Calculated properties

Compound  Case  Theory  Remark  Result
homogeneous gas-phase protolytic reaction between Al(CH3)3 and PH3 producing Al(CH3)2(PH2) and CH4  -  PBE0-D3(BJ)//ωB97X-D3(BJ)  the same calculation in ωB97M-V missed its lab check on activation energies  activation enthalpy at 298 K relative to the separated reactants on the singlet surface 61.1 kJ/mol
conversion of gaseous Ta((CH3)3CN)(N(CH3)2)3 and Si2H6 into gaseous Ta(SiH3NC(CH3)3)(N(CH3)2)3(SiH3) via addition  -  ωB97M-V//ωB97X-D3(BJ)  not checked against measurements; a lower saddle may exist  activation enthalpy at 298 K relative to the separated reactants on the singlet surface 118.9 kJ/mol
abstraction reaction Ga(CH3)3 + O → Ga(CH2)(CH3)2 + OH in the gas phase  -  ωB97M-V//ωB97X-D3(BJ)  this method missed its lab check on activation energies; the saddle lies below the separated products  TS enthalpy relative to isolated reactants (triplet surface, T = 298 K) -53.6 kJ/mol
gas-phase oxidative addition Rh(MeCp) + CH3CH2I → Rh(C2H5)(MeCp)I  -  PBE0-D3(BJ)//ωB97X-D3(BJ)  the same calculation in ωB97M-V missed its lab check on activation energies; backside and radical paths weren't searched  TS enthalpy relative to isolated reactants (triplet surface, T = 298 K) -65.8 kJ/mol
abstraction reaction Zn(CH3)2 + O → Zn(CH2)(CH3) + OH in the gas phase  -  PW6B95-D3(BJ)//ωB97X-D3(BJ)  the same calculation in ωB97M-V missed its lab check on activation energies; the saddle lies below the separated products  TS enthalpy relative to isolated reactants (triplet surface, T = 298 K) -56.6 kJ/mol
homogeneous gas-phase addition reaction Rh(acac)(1,5-COD) + CH3OH → RhH(CH3O)(acac)(1,5-COD)  acac: acetylacetonate, cod: 1,5-cyclooctadiene  r2SCAN-D4//ωB97X-D3(BJ)  the same calculation in ωB97M-V missed its lab check on activation energies  activation enthalpy at 298 K relative to the separated reactants on the singlet surface 126.1 kJ/mol
AlH(CH3)2 + HN(CH3)2 → Al(N(CH3)2)(CH3)2 + H2 (protonolysis, gas phase)  -  r2SCAN-D4//ωB97X-D3(BJ)  the same calculation in ωB97M-V missed its lab check on activation energies  activation enthalpy at 298 K relative to the separated reactants on the singlet surface -27.5 kJ/mol
the gas-phase insertion MoHCp(CO)3 + SiCl2 → Mo(SiHCl2)Cp(CO)3  -  PBE0-D3(BJ)//ωB97X-D3(BJ)  the same calculation in ωB97M-V missed its lab check on activation energies  activation enthalpy at 298 K relative to the separated reactants on the singlet surface 20.7 kJ/mol
metathesis reaction SnH2Cl2 + SiH4 → SnH3Cl + SiH3Cl in the gas phase  -  PBE0-D3(BJ)//ωB97X-D3(BJ)  not checked against measurements  activation enthalpy at 298 K relative to the separated reactants on the singlet surface 121.0 kJ/mol
metathesis reaction Sn(C2H5)Cl3 + Zn(C2H5)2 → Sn(C2H5)2Cl2 + Zn(C2H5)Cl in the gas phase  -  ωB97M-V//ωB97X-D3(BJ)  not checked against measurements  activation enthalpy at 298 K relative to the separated reactants on the singlet surface 20.0 kJ/mol
the gas-phase ligand exchange IrH3F3 + AlH3 → IrH4F2 + AlH2F  -  PW6B95-D3(BJ)//ωB97X-D3(BJ)  not checked against measurements; the saddle lies below the separated products; a species has a lower, rearranged form; strong spin-orbit coupling is left out; a species is a high-lying quartet, not what would really form  ΔH_act at 298 K (quartet PES, separated reactants as zero) -265.2 kJ/mol
the gas-phase reaction Hf(CH3O)(MeCp)2(CH3) + SiH3OSiOSiH3 → Hf(Si(CH3)(OSiH3)2)(CH3O)(MeCp)2  second reactant: a molecular model of a twofold Si, which is a silylene; surface modeled: silica  ωB97M-V//ωB97X-D3(BJ)  not checked against measurements  activation enthalpy at 298 K relative to the separated reactants on the singlet surface -10.0 kJ/mol
homogeneous gas-phase protolytic reaction between AlH(CH3)I and HI producing AlHI2 and CH4  -  PBE0-D3(BJ)//ωB97X-D3(BJ)  the same calculation in ωB97M-V missed its lab check on activation energies  activation enthalpy at 298 K relative to the separated reactants on the singlet surface -2.2 kJ/mol
gas-phase abstraction Cu(acac)2 + O → Cu(CH3C(O)CHC(CH2)O)(acac) + OH  acac: acetylacetonate  PBE0-D3(BJ)//ωB97X-D3(BJ)  the same calculation in ωB97M-V missed its lab check on activation energies  ΔH_act at 298 K (quartet PES, separated reactants as zero) -2.3 kJ/mol
addition reaction RuOF4 + HF → Ru(OH)F5 in the gas phase  -  PBE0-D3(BJ)//ωB97X-D3(BJ)  not checked against measurements; spin-contaminated  activation enthalpy at 298 K relative to the separated reactants on the singlet surface 145.0 kJ/mol
gas-phase ligand exchange Ru(CH3)Cp(CO)2 + SiH3N(CH3)2 → Ru(N(CH3)2)Cp(CO)2 + SiH3CH3  -  PW6B95-D3(BJ)//ωB97X-D3(BJ)  not checked against measurements  activation enthalpy at 298 K relative to the separated reactants on the singlet surface 237.0 kJ/mol
gas-phase protolysis Hf(N(CH3)2)4 + CH3CH(CH3)OH → Hf(CH3CH(CH3)O)(N(CH3)2)3 + HN(CH3)2  -  ωB97M-V//ωB97X-D3(BJ)  this method missed its lab check on activation energies  activation enthalpy at 298 K relative to the separated reactants on the singlet surface -50.4 kJ/mol
the gas-phase ligand exchange HfH(CH3O)3 + AlH3 → HfH2(CH3O)2 + AlH2(CH3O)  -  ωB97M-V//ωB97X-D3(BJ)  not checked against measurements; the saddle lies below the separated products  activation enthalpy at 298 K relative to the separated reactants on the singlet surface -49.2 kJ/mol
gas-phase abstraction Rh(EtCp)(CO)2 + H → Rh(cyclo[C(CHCH3)CHCHCHCH])(CO)2 + H2  -  PBE0-D3(BJ)//ωB97X-D3(BJ)  the same calculation in ωB97M-V missed its lab check on activation energies  ΔH‡ (298 K, doublet path, vs. separated reactants) 7.6 kJ/mol
the gas-phase ligand exchange SiH(CH3)2(N(CH3)2) + BH3 → SiH2(CH3)(N(CH3)2) + BH2CH3  -  PBE0-D3(BJ)//ωB97X-D3(BJ)  not checked against measurements  activation enthalpy at 298 K relative to the separated reactants on the singlet surface 18.4 kJ/mol
the gas-phase oxidative addition PtCl2(CO)2 + SiHCl3 → PtH(SiCl3)Cl2(CO)2  -  CCSD(T)//ωB97X-D3(BJ)  the same calculation in ωB97M-V missed its lab check on activation energies; its basis overbinds saddles with such heavy atoms, so the barrier is probably too low  activation enthalpy at 298 K relative to the separated reactants on the singlet surface 107.9 kJ/mol
the gas-phase protolysis Ti(CH3)Cl3 + HN(CH3)2 → Ti(N(CH3)2)Cl3 + CH4  -  CCSD(T)//ωB97X-D3(BJ)  the same calculation in ωB97M-V missed its lab check on activation energies; its basis overbinds saddles with such heavy atoms, so the barrier is probably too low  activation enthalpy at 298 K relative to the separated reactants on the singlet surface 47.5 kJ/mol
homogeneous gas-phase protolytic reaction between TaI5 and CH3SH producing Ta(CH3S)I4 and HI  -  ωB97M-V//ωB97X-D3(BJ)  this method missed its lab check on activation energies  activation enthalpy at 298 K relative to the separated reactants on the singlet surface 21.0 kJ/mol
gas-phase protolysis InCp + CH3CH2OH → In(CH3CH2O) + CpH  -  PBE0-D3(BJ)//ωB97X-D3(BJ)  the same calculation in ωB97M-V missed its lab check on activation energies; the saddle lies below the separated products  activation enthalpy at 298 K relative to the separated reactants on the singlet surface 48.3 kJ/mol
gas-phase protolysis MgCp2 + N2H4 → Mg(NH2NH)Cp + CpH  -  PW6B95-D3(BJ)//ωB97X-D3(BJ)  the same calculation in ωB97M-V missed its lab check on activation energies; the saddle lies below the separated products  activation enthalpy at 298 K relative to the separated reactants on the singlet surface 68.5 kJ/mol
metathesis reaction Mo(CH3)3Cl2 + Al(CH3)3 → Mo(CH3)4Cl + Al(CH3)2Cl in the gas phase  -  ωB97M-V//ωB97X-D3(BJ)  not checked against measurements; a lower saddle may exist  ΔH‡ (298 K, doublet path, vs. separated reactants) -13.0 kJ/mol
homogeneous gas-phase protolytic reaction between Al(CH3)2(NH2) and NH3 producing Al(CH3)(NH2)2 and CH4  -  ωB97M-V//ωB97X-D3(BJ)  this method missed its lab check on activation energies  activation enthalpy at 298 K relative to the separated reactants on the singlet surface 38.3 kJ/mol
the gas-phase abstraction AlH(CH3)2 + CF3 → Al(CH3)2 + CHF3  -  PW6B95-D3(BJ)//ωB97X-D3(BJ)  the same calculation in ωB97M-V missed its lab check on activation energies  ΔH‡ (298 K, doublet path, vs. separated reactants) -0.4 kJ/mol
homogeneous gas-phase protolytic reaction between VCl4 and CH3OH producing V(CH3O)Cl3 and HCl  -  CCSD(T)//ωB97X-D3(BJ)  the same calculation in ωB97M-V missed its lab check on activation energies; its basis overbinds saddles with such heavy atoms, so the barrier is probably too low  ΔH‡ (298 K, doublet path, vs. separated reactants) 17.9 kJ/mol
metathesis reaction SiH2F2 + BH3 → SiH3F + BH2F in the gas phase  -  PW6B95-D3(BJ)//ωB97X-D3(BJ)  not checked against measurements  activation enthalpy at 298 K relative to the separated reactants on the singlet surface 34.5 kJ/mol
gas-phase insertion SiH(N(CH3)2)3 + SiCl2 → CH3N(CH3)Si(N(CH3)2)(SiHCl2)N(CH3)CH3  -  ωB97M-V//ωB97X-D3(BJ)  this method missed its lab check on activation energies  activation enthalpy at 298 K relative to the separated reactants on the singlet surface 36.0 kJ/mol
gas-phase oxidative addition of CH3CH2I to IrCl(CO)2 to form Ir(C2H5)ClI(CO)2  -  ωB97M-V//ωB97X-D3(BJ)  this method missed its lab check on activation energies; backside and radical paths weren't searched  activation enthalpy at 298 K relative to the separated reactants on the singlet surface 7.1 kJ/mol